DFT results

Within r2SCAN+rVV10, AlMe3 adsorbed on Ge(100)-(2×1), with one SH and one H on each dimer, and every SH on the same side of the row (undissociated, 0.78 molecules/nm²) (remark: at best metastable, as a reacted form is lower in r2SCAN+rVV10) is found to have a shortest bond from adsorbate Al to surface S of 2.53 Å and a largest Al-C bond length change upon adsorption of 0.032 Å.